Fe2Ga2O5 (space group No. 164), no spin; r²SCAN-L (remark: doubtful: it includes the strain energy of another functional's geometry); E − E_FM (reference started ferromagnetic): 847.1 meV per Fe atom